DFT results

Formula, Space group, Case, Method, Result, lab value
τ-MnAl, P4/mmm, -, r2SCAN, crystal elongation from the Wulff construction 1.03; flatness of the equilibrium crystal habit 1; Wulff-averaged surface energy 1.68 J/m2; ΔEf (5 nm particle) -0.135 eV per atom; Wulff crystal sphericity 0.92, -
Pb₂₃ZnO₂₄, Amm2, -, HSE06+D3, theoretical E_gap with SO coupling 1.83 eV; crystal density 9.50 g/cc; energy relative to competing phases 23 meV per atom, -
U3NbC4, P2/c, -, r²SCAN+rVV10, largest local moment 1.34 μ_B; saturation magnetic polarisation Js 0.00 T; spin polarization ratio at the Fermi energy (absolute value) 0.00 %; E(lowest non-FM order) − E(FM) -6 meV per magnetic atom, -
NbAsO₄, Pnna, (010) face, r2SCAN, surface energy σ 0.0 J/m2, -
LiYS₂, R-3m, -, r²SCAN+rVV10, atomic volume 20 A^3/atom, -
calcium tantalum oxynitride, Pna2₁, -, HSE06, atomic volume 12 A^3/atom, -
orthorhombic TaNi₃, -, "(100) face, spin-paired calculation", r²SCAN+rVV10, work function 5.0 eV, -
osmium monoboride, P-6m2, (10-10) face, RPBE, DFT-RPBE adsorption energy Ead of molecularly adsorbed N₂ -0.64 eV, -
Zn16Si7CO32, Cm, -, r²SCANh, crystal density 4.33 g/cc; energy relative to competing phases 34 meV per atom, -
HgGaSbTe, Pmn2₁, -, r2SCAN, shear modulus G 21 GPa; E-modulus 54 GPa, -
SrGaGe, P63/mmc, (10-13) surface, r²SCAN+rVV10, work function 3.5 eV, -
GdPt₂Sn, P6₃/mmc, (10-13) face, r2SCAN, surface energy σ 1.2 J/m2, -
CsCl-type ZrRh, -, -, r2SCAN, incompressibility 175 GPa, -
AcNbO₄, I4₁/a, -, r²SCAN+rVV10, theoretical band gap 5.0 eV, -
Cu8Ir(BC2N2)(BC4N4)7(CN)N, P1, -, r2SCAN, atomic volume 16 A^3/atom, -
ordered Zr₀.₇₅Ti₀.₂₅N, R-3m, compare: mixture, RPBE against the same mixture relaxed again, RPBE energy relative to the mixture of competing phases 34 meV per atom, -
TaRuB, Pmma, (201) face, r2SCAN, work function 4.6 eV, -
Sc₅Pd₂Bi, I4/mcm, -, r2SCAN, incompressibility 81 GPa, -
L10 CoPt, P4/mmm, -, r2SCAN, shear modulus G 98 GPa; E-modulus 258 GPa, "CoPt (phase not stated): Young's modulus 196.13 GPa (tempered after quenching, partly ordered)"
Au2RhIn, P4mm, -, r2SCAN, surface energy γ of the lowest-energy face in its most stable termination 0.72 J/m2; work function ϕ of the energetically favoured termination of the easiest-to-form crystal face 4.85 eV, -
Sb₂OSe₂, C2/m, -, r²SCAN+D4, shear modulus G 19 GPa; E-modulus 46 GPa, -
tellurium tetrafluoride, P2₁2₁2₁, (112) face, r²SCAN+rVV10, surface energy σ 0.3 J/m2, -
KSc₄Te₆, Cmcm, -, r²SCAN+rVV10, shear modulus G 24 GPa; E-modulus 61 GPa, -
Cu₂InGaTe₂Se₂, C2, Seᵢ defect, "the study of a defect (r²SCAN+rVV10, against HSE06's band edges)", "energy of formation of the defect with the Fermi energy at the gap centre, in the growth limit that favours it 1.81 eV; energy to form the interstitial from its elemental reservoir at a mid-gap Fermi level 1.40 eV", -